First-principles data

According to r2SCAN, Li_{In} in cubic In2O3 (charge 0, C2 symmetry, local vibrational mode: the highest of 3, mainly a stretch of O-O) (remark: its lab check passed, but had no case like this) has a ν_harm(¹⁸O) − ν_harm(¹⁶O) for isotopic substitution of the defect O of -22.7 cm⁻¹ and an isotopic shift in harmonic frequency on substituting ¹⁸O for ¹⁶O at a site 1.51 Å from the defect's O of -22.7 cm⁻¹.
At the r2SCAN+rVV10 level, the band of the antisymmetric C-H stretch of CH3 bonded to C (4 modes per cell) at the reacting site after the step O-H* + Ru(EtCp)(dmpd) → O-Ru(dmpd)* + EtCpH (dmpd = 2,4-dimethylpentadienyl) on α-cristobalite SiO2(101) with 4.9 single silanols per nm² (1.6 nm² cell) (remark: not checked against measurements; the product may have lower forms) shows an IR intensity per cell with the field normal to the surface of 4.9 km/mol.
According to r2SCAN on HSE06 geometries, the Zr_{Hf}-Nb_{Hf} complex in monoclinic HfO2 (charge -1, spin 1, about C1 symmetry, nucleus: O with 3 Hf at 2.12 to 2.23 Å and 1 Nb at 2.22 Å, 2.22 Å from the atom with the most spin) has a ¹⁷O quadrupole coupling constant of -0.93 MHz and a net unpaired spin inside the atomic Voronoi polyhedron of 0.059 electrons.